Relaxed structures from a DFT study of these cases:
- a C vacancy with added 4 H near the interface of SiO2 on the polar faces of 4H-SiC
- a C vacancy near the interface of SiO2 on the polar faces of 4H-SiC

They can include metastable forms and reference structures, such as a clean host or a free molecule. Learned potentials proposed many of the starting structures, and made any amorphous part.

A periodic cell (C90H12O63Si120, charge +4), relaxed in r2SCAN:
285
Lattice="11.0972 0 0 -0.4268 11.089 0 -0.8096 0.6209 25.9901" pbc="T T T"
C 4.06 4.632 0.48
C 4.932 1.632 0.616
C 3.184 7.626 0.59
C 10.862 0.103 0.724
C 7.975 1.035 0.679
C 1.89 2.382 0.722
C 10.013 3.035 0.74
C 7.031 3.879 0.736
C 0.957 5.275 0.658
C 9.214 6.037 0.74
C 6.179 6.855 0.665
C 8.296 9.021 0.668
C 5.311 9.812 0.745
C 2.327 10.562 0.717
C 0.203 8.288 0.765
Si 2.767 5.876 1.143
Si 3.626 2.902 1.204
Si 7.033 10.321 1.231
Si 1.463 0.659 1.343
Si 6.585 2.17 1.31
Si 5.738 5.133 1.264
Si 7.85 7.348 1.334
Si 4.885 8.09 1.3
Si 1.914 8.832 1.311
Si 4.034 11.045 1.325
Si 0.589 3.561 1.355
Si 8.734 4.298 1.354
Si -0.216 6.623 1.427
Si 9.989 9.508 1.352
Si 9.64 1.354 1.462
C 3.625 2.896 3.131
C 2.751 5.845 3.092
C 1.478 0.666 3.227
C 6.61 2.141 3.196
C 0.62 3.606 3.227
C 8.745 4.355 3.223
C 5.738 5.107 3.163
C 7.894 7.31 3.206
C 4.891 8.065 3.185
C 1.915 8.806 3.201
C 10.016 9.517 3.234
C 7.051 10.303 3.154
C 4.046 11.028 3.207
C 9.616 1.38 3.296
C -0.213 6.568 3.26
Si 6.18 0.421 3.825
Si 3.192 1.174 3.821
Si 5.316 3.384 3.802
Si 2.34 4.129 3.781
Si 7.444 5.588 3.831
Si 4.456 6.339 3.797
Si 1.509 7.084 3.833
Si 6.597 8.572 3.815
Si 3.616 9.303 3.836
Si 0.221 1.891 3.896
Si 8.315 2.629 3.851
Si 10.448 4.84 3.869
Si 9.588 7.813 3.878
Si 0.632 10.031 3.862
Si 8.736 10.749 3.876
C 6.189 0.408 5.714
C 3.196 1.167 5.724
C 8.328 2.632 5.724
C 5.326 3.376 5.702
C 2.337 4.136 5.686
C 7.453 5.592 5.724
C 4.461 6.336 5.704
C 1.496 7.081 5.728
C 6.602 8.558 5.714
C 3.619 9.29 5.728
C 0.217 1.895 5.773
C 10.449 4.851 5.75
C 9.594 7.807 5.756
C 0.636 10.032 5.761
C 8.738 10.751 5.758
Si 6.625 2.134 6.307
Si 3.603 2.903 6.307
Si 5.744 5.102 6.329
Si 2.762 5.847 6.344
Si 4.053 11.008 6.335
Si 1.499 0.669 6.393
Si 9.599 1.391 6.368
Si 0.645 3.627 6.363
Si 8.738 4.355 6.358
Si -0.21 6.577 6.363
Si 7.876 7.321 6.354
Si 4.897 8.058 6.355
Si 1.92 8.801 6.381
Si 10.026 9.531 6.391
Si 7.032 10.27 6.378
C 9.597 1.386 8.246
C 6.633 2.124 8.175
C 3.595 2.92 8.197
C 0.648 3.63 8.25
C 8.732 4.351 8.245
C 5.738 5.105 8.232
C -0.208 6.585 8.242
C 7.872 7.326 8.232
C 4.056 11.006 8.233
C 1.504 0.68 8.297
C 2.746 5.859 8.256
C 4.899 8.056 8.258
C 1.925 8.809 8.281
C 10.027 9.535 8.276
C 7.03 10.27 8.279
Si 4.907 1.675 8.674
Si 10.043 3.1 8.848
Si 7 3.831 8.825
Si 4.023 4.641 8.79
Si 9.169 6.107 8.829
Si 7.898 0.906 8.896
Si 1.918 2.416 8.922
Si 1.043 5.346 8.903
Si 6.18 6.824 8.89
Si 3.2 7.571 8.911
Si 0.214 8.304 8.903
Si 8.316 9.036 8.905
Si 5.327 9.775 8.911
Si 2.367 10.538 8.912
Si -0.641 11.262 8.911
H 4.911 1.845 10.116
H 4.381 3.552 10.415
C 10.028 3.08 10.713
C 6.94 3.757 10.703
C 9.161 6.091 10.68
C 7.941 0.874 10.821
C 4.077 4.543 10.838
C 1.037 5.332 10.818
C 6.184 6.783 10.793
C 3.211 7.524 10.826
C 0.22 8.297 10.795
C 8.322 9.016 10.801
C 5.345 9.721 10.827
C 2.413 10.567 10.816
C -0.627 11.257 10.806
C 1.847 2.436 10.857
Si 8.723 4.328 11.127
Si 1.494 0.672 11.446
Si -0.261 6.564 11.418
Si 7.897 7.279 11.414
Si 1.921 8.789 11.447
Si 10.033 9.531 11.419
H 5.578 0.997 11.462
Si 9.637 1.401 11.479
Si 0.541 3.633 11.487
Si 5.817 5.068 11.451
Si 2.702 5.837 11.487
Si 4.921 8.001 11.496
Si 7.058 10.234 11.466
H 4.253 1.886 11.593
Si 6.808 2.098 11.596
Si 4.086 10.817 11.631
Si 3.32 2.962 11.839
C 8.718 4.321 12.852
C 1.49 0.676 13.297
C 5.809 5.063 13.31
C -0.29 6.532 13.315
C 7.901 7.256 13.304
C 1.885 8.796 13.312
C 10.022 9.55 13.282
C 7.025 10.262 13.347
C 0.539 3.628 13.436
C 2.77 5.838 13.376
C 4.918 8.035 13.429
C 9.589 1.439 13.454
C 6.619 2.159 13.468
C 4.026 10.955 13.488
C 3.505 2.972 13.701
Si 7.635 5.433 13.845
Si 10.181 4.799 13.883
Si 1.412 7.078 13.923
Si 9.592 7.813 13.886
Si 0.613 10.039 13.926
Si 6.186 0.391 14.048
Si 0.226 1.869 14.037
Si 8.376 2.879 13.957
Si 4.543 6.286 13.968
Si 6.666 8.507 14.002
Si 8.736 10.761 13.969
Si 3.149 1.12 14.07
Si 5.345 3.421 14.065
Si 3.55 9.178 14.107
Si 2.164 4.236 14.184
C 8.727 4.422 15.186
H 1.286 7.15 15.371
O 9.532 7.942 15.509
O 6.055 0.399 15.643
O 4.754 6.148 15.584
O 6.986 8.55 15.622
O 0.639 10.206 15.563
O 8.73 10.506 15.59
O 2.956 0.952 15.678
O 0.449 1.669 15.68
O 5.562 3.644 15.67
O 1.813 4.58 15.743
O 3.305 8.903 15.694
Si 8.48 8.999 16.184
Si 1.502 0.524 16.292
H 8.717 4.467 16.272
Si 5.145 4.921 16.596
Si 6.228 0.734 17.214
H 10.451 1.877 17.202
Si 2.326 5.156 17.191
O 2.406 6.766 17.173
Si 3.07 8.247 17.189
O 7.46 1.772 17.315
O 3.801 4.529 17.39
O 6.204 5.327 17.727
O 8.735 8.957 17.745
O 4.89 1.451 17.788
O 4.547 8.169 17.812
O 1.604 0.428 17.882
O 6.088 10.393 17.922
O 10.017 1.558 18.002
O 2.096 9.145 18.105
Si 8.592 2.17 18.404
O 1.459 4.584 18.419
O 8.687 3.794 18.511
O 8.93 6.486 18.719
Si 5.566 9.057 18.689
Si 8.371 7.985 18.988
Si 1.452 10.338 18.995
O 6.761 8.059 19.106
Si 4.545 2.211 19.188
O 2.977 2.584 19.3
Si 5.858 5.051 19.334
O 5.463 3.491 19.444
Si 8.686 5.082 19.5
Si 1.869 3.67 19.712
O 0.027 10.009 19.655
O 8.125 1.467 19.787
H 4.802 5.93 19.828
O 4.798 9.543 20.007
O 7.223 5.229 20.183
O 2.461 10.685 20.23
O 4.953 1.157 20.336
O 0.523 2.96 20.265
O 9.026 8.586 20.324
O 9.803 4.867 20.642
Si 4.022 10.761 20.702
Si 10.064 9.71 20.83
O 2.433 4.615 20.935
Si 8.646 1.18 21.281
Si -0.541 3.602 21.316
O 9.236 11.007 21.328
O 1.061 6.713 21.742
O 9.477 2.496 21.756
O -0.23 9.066 22.09
O 7.338 0.927 22.227
Si 1.626 5.253 22.184
O 4.492 10.65 22.254
O 0.364 4.254 22.532
Si 0.202 7.666 22.72
Si 5.611 11.507 23.056
O 9.96 6.819 23.161
O 2.494 5.53 23.536
O 5.235 1.553 23.856
O 1.135 7.929 24.037
O 8.813 4.462 24.075
O 4.113 3.704 24.199
O 3.956 8.183 24.242
O 2.609 1.6 24.341
O 9.775 2.024 24.296
O 5.09 5.98 24.293
O 6.721 8.211 24.264
O 2.418 10.124 24.31
O 8.722 10.358 24.305
O 6.155 10.625 24.301
O 0.009 11.219 24.299
Si 9.584 5.872 24.382
Si 3.679 5.179 24.566
Si 4.068 2.207 24.709
Si 2.454 8.563 24.711
Si 5.337 7.506 24.77
Si 7.328 9.659 24.788
Si 9.645 11.61 24.835
Si 1.51 11.319 24.851
Si 8.799 3.109 24.995
O 7.447 2.123 25.297
O -0.119 5.731 25.27
O 8.589 6.77 25.342
H 0.998 3.016 25.616
H 6.252 4.486 25.63
H 4.471 10.441 25.642
H -0.629 8.855 25.66

A periodic cell (C90H12O63Si120, charge +4), relaxed in r2SCAN:
285
Lattice="11.0972 0 0 -0.4268 11.089 0 -0.8096 0.6209 25.9901" pbc="T T T"
C 4.057 4.631 0.478
C 4.928 1.632 0.617
C 3.18 7.624 0.591
C 10.859 0.103 0.723
C 7.972 1.036 0.68
C 1.887 2.381 0.723
C 10.011 3.035 0.742
C 7.028 3.879 0.737
C 0.955 5.274 0.66
C 9.212 6.038 0.74
C 6.177 6.854 0.665
C 8.292 9.021 0.668
C 5.308 9.811 0.745
C 2.323 10.56 0.718
C 0.199 8.287 0.764
Si 2.765 5.874 1.148
Si 3.623 2.902 1.206
Si 7.028 10.322 1.232
Si 1.459 0.657 1.344
Si 6.581 2.17 1.312
Si 5.734 5.133 1.266
Si 7.846 7.349 1.335
Si 4.882 8.088 1.301
Si 1.909 8.83 1.311
Si 4.03 11.045 1.326
Si 0.589 3.56 1.359
Si 8.732 4.298 1.355
Si -0.219 6.623 1.429
Si 9.984 9.508 1.352
Si 9.637 1.354 1.463
C 3.623 2.894 3.133
C 2.751 5.84 3.097
C 1.475 0.663 3.227
C 6.607 2.142 3.197
C 0.622 3.605 3.231
C 8.743 4.357 3.223
C 5.735 5.107 3.165
C 7.891 7.31 3.207
C 4.889 8.062 3.184
C 1.91 8.801 3.2
C 10.011 9.515 3.233
C 7.046 10.303 3.155
C 4.042 11.026 3.208
C 9.613 1.38 3.297
C -0.214 6.567 3.261
Si 6.175 0.423 3.826
Si 3.187 1.175 3.823
Si 8.312 2.631 3.85
Si 5.312 3.386 3.807
Si 2.343 4.125 3.793
Si 7.44 5.588 3.836
Si 4.454 6.338 3.805
Si 1.509 7.078 3.838
Si 6.592 8.572 3.816
Si 3.61 9.299 3.833
Si 0.219 1.89 3.895
Si 10.448 4.839 3.87
Si 9.585 7.812 3.88
Si 0.627 10.028 3.861
Si 8.731 10.749 3.875
C 6.179 0.412 5.718
C 3.189 1.165 5.725
C 8.325 2.637 5.723
C 5.323 3.38 5.706
C 2.346 4.126 5.703
C 10.454 4.848 5.749
C 7.45 5.592 5.729
C 4.461 6.336 5.712
C 1.5 7.067 5.731
C 6.596 8.559 5.716
C 3.61 9.281 5.719
C 0.215 1.895 5.772
C 9.592 7.804 5.758
C 0.629 10.026 5.759
C 8.732 10.753 5.759
Si 6.619 2.146 6.302
Si 3.614 2.893 6.335
Si 5.739 5.104 6.349
Si 4.036 10.998 6.325
Si 1.492 0.663 6.39
Si 9.597 1.397 6.355
Si 0.651 3.625 6.368
Si 8.743 4.362 6.355
Si 2.771 5.836 6.372
Si -0.206 6.573 6.365
Si 7.873 7.322 6.357
Si 4.89 8.058 6.358
Si 1.913 8.788 6.376
Si 10.02 9.529 6.392
Si 7.021 10.272 6.371
C 9.598 1.401 8.24
C 6.633 2.146 8.173
C 3.621 2.885 8.24
C 8.748 4.362 8.238
C 5.737 5.107 8.245
C -0.204 6.58 8.242
C 7.866 7.334 8.237
C 4.025 10.986 8.208
C 1.485 0.668 8.292
C 0.661 3.625 8.254
C 2.772 5.83 8.277
C 4.89 8.064 8.263
C 1.911 8.787 8.269
C 10.012 9.538 8.28
C 7.014 10.283 8.278
Si 4.921 1.626 8.681
Si 7.901 0.926 8.818
Si 10.055 3.118 8.845
Si 7.019 3.866 8.825
Si 9.173 6.121 8.831
Si 1.93 2.396 8.92
Si 4.047 4.591 8.915
Si 1.063 5.346 8.913
Si 6.167 6.835 8.893
Si 3.191 7.556 8.918
Si 0.2 8.299 8.903
Si 8.297 9.047 8.906
Si 5.295 9.79 8.908
Si 2.33 10.51 8.9
Si -0.661 11.267 8.905
H 5.087 1.512 10.128
H 6.673 1.072 10.569
C 10.055 3.111 10.716
C 7.053 3.936 10.689
C 9.177 6.153 10.685
C 7.769 0.935 10.813
C 1.926 2.403 10.84
C 4.056 4.566 10.839
C 1.054 5.345 10.828
C 6.157 6.859 10.797
C 3.186 7.554 10.831
C 0.172 8.299 10.794
C 8.274 9.061 10.806
C 5.262 9.843 10.84
C 2.262 10.481 10.798
C -0.723 11.293 10.806
Si 8.784 4.416 11.14
Si 1.443 0.672 11.435
Si 5.773 5.13 11.424
Si -0.252 6.576 11.422
Si 7.88 7.311 11.417
Si 1.86 8.762 11.446
Si 9.995 9.547 11.423
H 4.088 1.304 11.499
Si 9.607 1.483 11.507
H 5.294 2.428 11.535
Si 0.612 3.636 11.487
Si 2.759 5.835 11.489
Si 4.877 8.064 11.501
Si 6.991 10.242 11.497
Si 3.867 10.845 11.633
Si 3.514 2.965 11.669
Si 6.784 2.476 11.75
C 8.747 4.329 12.87
C 1.483 0.676 13.284
C 5.825 5.076 13.307
C -0.281 6.544 13.317
C 7.903 7.275 13.306
C 1.874 8.791 13.319
C 10.014 9.564 13.283
C 0.574 3.629 13.43
C 2.784 5.852 13.389
C 4.915 8.051 13.434
C 7.018 10.28 13.36
C 9.586 1.458 13.452
C 4.008 10.943 13.496
C 6.69 2.199 13.579
C 3.587 2.924 13.565
Si 7.654 5.452 13.846
Si 10.218 4.816 13.889
Si 1.419 7.073 13.94
Si 9.597 7.824 13.888
Si 0.614 10.043 13.924
Si 6.175 0.403 14.049
Si 3.152 1.132 14.041
Si 0.241 1.875 14.026
Si 8.42 2.908 14.026
Si 4.552 6.299 13.974
Si 6.66 8.517 14.01
Si 8.734 10.772 13.971
Si 5.359 3.44 14.085
Si 2.229 4.214 14.124
Si 3.543 9.18 14.117
C 8.776 4.461 15.209
H 1.259 7.137 15.384
O 9.534 7.96 15.51
O 6.025 0.389 15.643
O 4.781 6.18 15.593
O 6.985 8.564 15.627
O 0.652 10.219 15.559
O 8.726 10.523 15.592
O 2.936 1.019 15.654
O 0.423 1.668 15.67
O 5.523 3.672 15.69
O 1.941 4.503 15.713
O 3.292 8.898 15.703
Si 8.48 9.013 16.186
Si 1.502 0.544 16.281
H 8.772 4.525 16.293
Si 5.161 4.963 16.618
Si 6.218 0.729 17.211
H 10.439 1.867 17.196
Si 2.349 5.137 17.173
O 2.385 6.751 17.155
Si 3.051 8.233 17.192
O 7.457 1.762 17.305
O 3.838 4.587 17.453
O 6.238 5.343 17.741
O 8.733 8.967 17.746
O 4.888 1.456 17.787
O 4.526 8.156 17.825
O 1.616 0.432 17.87
O 6.071 10.386 17.917
O 10.01 1.552 18
O 2.074 9.13 18.106
Si 8.585 2.167 18.399
O 1.452 4.549 18.374
O 8.684 3.792 18.505
O 8.931 6.489 18.712
Si 5.555 9.049 18.688
Si 8.369 7.986 18.984
Si 1.448 10.34 18.987
O 6.758 8.056 19.097
Si 4.555 2.216 19.189
O 2.988 2.589 19.301
Si 5.875 5.052 19.344
O 5.482 3.49 19.445
Si 8.694 5.082 19.494
Si 1.867 3.668 19.691
O 0.022 10.025 19.653
O 8.116 1.468 19.783
H 4.822 5.93 19.845
O 4.799 9.539 20.012
O 7.24 5.226 20.195
O 2.463 10.687 20.217
O 4.959 1.156 20.332
O 0.528 2.951 20.255
O 9.024 8.588 20.32
O 9.822 4.866 20.624
Si 4.022 10.762 20.698
Si 10.06 9.715 20.827
O 2.421 4.634 20.902
Si 8.64 1.184 21.277
Si -0.533 3.599 21.305
O 9.228 11.009 21.325
O 9.478 2.499 21.746
O 1.056 6.719 21.736
O -0.235 9.069 22.086
O 7.335 0.933 22.227
Si 1.626 5.258 22.167
O 4.486 10.655 22.253
O 0.371 4.251 22.52
Si 0.198 7.669 22.718
Si 5.608 11.51 23.054
O 9.959 6.819 23.16
O 2.5 5.53 23.517
O 5.233 1.554 23.858
O 1.132 7.928 24.034
O 8.813 4.463 24.076
O 4.108 3.703 24.199
O 3.952 8.181 24.243
O 2.606 1.598 24.342
O 9.771 2.024 24.294
O 5.089 5.978 24.292
O 6.718 8.211 24.265
O 2.415 10.122 24.312
O 8.719 10.358 24.305
O 6.152 10.625 24.297
O 0.006 11.218 24.299
Si 9.583 5.873 24.383
Si 3.675 5.179 24.56
Si 4.065 2.206 24.71
Si 2.45 8.561 24.711
Si 5.334 7.505 24.77
Si 7.324 9.66 24.787
Si 9.641 11.61 24.834
Si 1.507 11.318 24.851
Si 8.797 3.109 24.996
O 7.445 2.124 25.299
O -0.12 5.734 25.272
O 8.587 6.771 25.343
H 0.995 3.017 25.617
H 6.248 4.486 25.632
H 4.467 10.441 25.642
H -0.635 8.854 25.659

A periodic cell (C90H12O63Si120, charge +4), relaxed in r2SCAN:
285
Lattice="11.0972 0 0 -0.4268 11.089 0 -0.8096 0.6209 25.9901" pbc="T T T"
C 4.059 4.632 0.483
C 4.93 1.633 0.622
C 3.181 7.624 0.594
C 10.862 0.104 0.729
C 7.974 1.037 0.685
C 1.89 2.383 0.731
C 10.015 3.037 0.749
C 7.03 3.881 0.74
C 0.957 5.276 0.667
C 9.212 6.04 0.744
C 6.178 6.856 0.667
C 8.293 9.023 0.671
C 5.309 9.814 0.75
C 2.324 10.562 0.723
C 0.198 8.288 0.766
Si 2.765 5.873 1.149
Si 3.627 2.903 1.207
Si 7.031 10.323 1.232
Si 1.462 0.659 1.349
Si 6.585 2.171 1.312
Si 5.737 5.134 1.265
Si 7.849 7.349 1.335
Si 4.884 8.089 1.3
Si 1.909 8.831 1.311
Si 4.031 11.046 1.329
Si 0.592 3.562 1.365
Si 8.734 4.3 1.356
Si -0.219 6.623 1.429
Si 9.986 9.509 1.354
Si 9.64 1.355 1.466
C 3.627 2.896 3.141
C 2.751 5.84 3.104
C 1.477 0.667 3.236
C 6.609 2.144 3.201
C 0.626 3.607 3.242
C 8.746 4.359 3.226
C 5.737 5.11 3.167
C 7.891 7.313 3.209
C 4.89 8.064 3.184
C 1.908 8.803 3.2
C 10.012 9.519 3.237
C 7.047 10.305 3.157
C 4.041 11.029 3.215
C 9.616 1.381 3.3
C -0.215 6.569 3.263
Si 6.178 0.422 3.824
Si 3.189 1.178 3.826
Si 8.317 2.632 3.849
Si 5.32 3.388 3.801
Si 2.348 4.123 3.799
Si 7.444 5.592 3.833
Si 4.456 6.341 3.8
Si 1.505 7.08 3.834
Si 6.594 8.574 3.816
Si 3.609 9.296 3.827
Si 0.218 1.891 3.903
Si 10.45 4.841 3.872
Si 9.586 7.814 3.88
Si 0.627 10.029 3.862
Si 8.732 10.751 3.879
C 6.179 0.411 5.718
C 3.195 1.174 5.747
C 8.331 2.638 5.722
C 5.339 3.385 5.709
C 2.358 4.12 5.732
C 7.454 5.597 5.728
C 4.459 6.339 5.709
C 1.493 7.07 5.727
C 6.595 8.564 5.719
C 3.604 9.276 5.713
C 0.212 1.895 5.781
C 10.456 4.849 5.752
C 9.591 7.808 5.759
C 0.629 10.031 5.761
C 8.729 10.755 5.765
Si 6.635 2.141 6.295
Si 3.651 2.898 6.309
Si 5.744 5.119 6.338
Si 4.037 10.984 6.31
Si 1.485 0.667 6.396
Si 9.591 1.395 6.374
Si 0.645 3.623 6.375
Si 8.743 4.363 6.355
Si 2.766 5.851 6.362
Si -0.212 6.576 6.366
Si 7.872 7.329 6.357
Si 4.889 8.061 6.356
Si 1.906 8.791 6.374
Si 10.016 9.533 6.395
Si 7.022 10.277 6.384
C 6.637 2.146 8.159
C 8.735 4.362 8.236
C 5.729 5.12 8.233
C -0.216 6.581 8.242
C 7.862 7.341 8.235
C 4.011 10.939 8.19
C 1.477 0.668 8.295
C 9.58 1.397 8.255
C 3.603 2.883 8.293
C 0.649 3.628 8.26
C 2.74 5.866 8.264
C 4.881 8.059 8.26
C 1.895 8.793 8.267
C 10.006 9.539 8.281
C 7.005 10.289 8.288
Si 5.006 1.501 8.656
Si 7.006 3.868 8.828
Si 9.161 6.122 8.833
Si 7.881 0.929 8.913
Si 1.87 2.383 8.948
Si 10.038 3.112 8.858
Si 4.038 4.742 8.917
Si 1.04 5.351 8.924
Si 6.171 6.848 8.895
Si 3.177 7.585 8.925
Si 0.185 8.299 8.909
Si 8.291 9.056 8.915
Si 5.303 9.77 8.922
Si 2.311 10.504 8.914
Si -0.674 11.265 8.919
H 4.116 2.929 9.287
H 5.086 1.488 10.109
C 10.062 3.104 10.723
C 7.022 3.91 10.681
C 9.159 6.145 10.683
C 7.815 0.972 10.84
C 4.041 4.613 10.825
C 1.047 5.346 10.831
C 6.155 6.859 10.792
C 3.178 7.566 10.832
C 0.161 8.289 10.798
C 8.265 9.076 10.808
C 5.261 9.833 10.839
C 2.258 10.468 10.803
C -0.694 11.288 10.81
C 1.948 2.402 10.85
Si 8.764 4.396 11.131
Si 1.45 0.663 11.444
Si 5.78 5.127 11.42
Si -0.271 6.569 11.427
Si 7.873 7.324 11.415
Si 9.99 9.551 11.425
H 4.128 1.245 11.476
Si 9.579 1.447 11.493
H 5.199 2.509 11.486
Si 0.606 3.635 11.497
Si 2.742 5.856 11.495
Si 4.879 8.068 11.502
Si 1.846 8.762 11.452
Si 6.984 10.311 11.477
Si 6.763 2.33 11.609
Si 3.871 10.832 11.634
Si 3.543 2.991 11.679
C 8.743 4.328 12.857
C 1.48 0.674 13.29
C 5.817 5.076 13.294
C -0.293 6.536 13.321
C 7.896 7.273 13.302
C 1.863 8.785 13.324
C 10.008 9.562 13.286
C 0.567 3.626 13.433
C 2.777 5.852 13.39
C 4.91 8.047 13.431
C 7.01 10.283 13.351
C 9.587 1.454 13.458
C 6.652 2.184 13.488
C 3.998 10.925 13.504
C 3.582 2.928 13.562
Si 7.641 5.446 13.836
Si 10.199 4.805 13.89
Si 1.406 7.069 13.946
Si 9.587 7.822 13.888
Si 0.605 10.042 13.93
Si 6.166 0.409 14.033
Si 3.151 1.127 14.039
Si 0.228 1.872 14.034
Si 8.387 2.89 13.974
Si 4.549 6.296 13.971
Si 6.654 8.526 14.002
Si 8.723 10.777 13.972
Si 5.366 3.429 14.055
Si 2.221 4.212 14.125
Si 3.535 9.175 14.122
C 8.738 4.437 15.191
H 1.249 7.128 15.392
O 9.525 7.955 15.51
O 6.03 0.422 15.63
O 4.781 6.164 15.587
O 6.979 8.565 15.621
O 0.654 10.22 15.565
O 8.721 10.521 15.592
O 2.94 1.024 15.653
O 0.428 1.669 15.679
O 5.537 3.656 15.663
O 1.935 4.499 15.712
O 3.287 8.884 15.706
Si 8.474 9.012 16.184
Si 1.509 0.546 16.285
H 8.722 4.49 16.276
Si 5.168 4.937 16.6
Si 6.219 0.735 17.203
H 10.435 1.849 17.188
Si 2.358 5.124 17.172
O 2.396 6.737 17.158
Si 3.052 8.222 17.196
O 7.457 1.765 17.313
O 3.844 4.557 17.435
O 6.243 5.321 17.724
O 8.736 8.966 17.743
O 4.888 1.453 17.79
O 4.527 8.153 17.827
O 6.071 10.382 17.895
O 1.202 11.515 17.873
O 10.013 1.546 18.001
O 2.072 9.116 18.111
Si 8.59 2.165 18.402
O 1.462 4.542 18.377
O 8.694 3.789 18.508
O 8.939 6.489 18.713
Si 5.561 9.05 18.68
Si 8.374 7.986 18.982
Si 1.455 10.333 18.988
O 6.763 8.055 19.089
Si 4.557 2.212 19.192
O 2.99 2.582 19.31
Si 5.877 5.047 19.329
O 5.483 3.487 19.448
Si 8.697 5.082 19.493
Si 1.87 3.664 19.697
O 0.027 10.027 19.657
O 8.122 1.468 19.788
H 4.822 5.93 19.819
O 4.817 9.545 20.008
O 7.239 5.229 20.184
O 2.473 10.677 20.218
O 4.963 1.156 20.339
O 0.528 2.952 20.259
O 9.027 8.591 20.317
O 9.819 4.867 20.63
Si 4.031 10.759 20.698
Si 10.062 9.715 20.827
O 2.424 4.631 20.909
Si 8.644 1.183 21.281
Si -0.534 3.6 21.309
O 9.232 11.009 21.331
O 1.059 6.718 21.74
O 9.479 2.499 21.753
O -0.234 9.067 22.088
O 7.338 0.932 22.231
Si 1.627 5.257 22.17
O 4.492 10.649 22.254
O 0.371 4.252 22.525
Si 0.2 7.669 22.719
Si 5.61 11.508 23.056
O 9.961 6.819 23.165
O 2.5 5.528 23.522
O 5.232 1.552 23.86
O 1.133 7.929 24.037
O 8.814 4.465 24.082
O 4.113 3.704 24.205
O 3.953 8.182 24.246
O 2.606 1.601 24.348
O 9.776 2.027 24.3
O 5.09 5.98 24.296
O 6.719 8.214 24.267
O 2.417 10.124 24.318
O 8.72 10.361 24.311
O 6.153 10.628 24.303
O 0.008 11.218 24.304
Si 9.585 5.875 24.388
Si 3.677 5.18 24.563
Si 4.067 2.206 24.713
Si 2.451 8.562 24.714
Si 5.335 7.507 24.771
Si 7.326 9.662 24.791
Si 9.644 11.612 24.838
Si 1.508 11.32 24.856
Si 8.8 3.111 25.001
O 7.448 2.127 25.303
O -0.119 5.729 25.277
O 8.588 6.774 25.345
H 0.995 3.019 25.625
H 6.25 4.488 25.634
H 4.466 10.446 25.647
H -0.638 8.856 25.661
